compound & symmetry & case & theory & density of states within about 0.2 eV of the Fermi level [states/eV per atom] \\
\hline
Pd5SiSn & No. 160 & at p = 8 GPa & DFT-PBEsol & 0.354 \\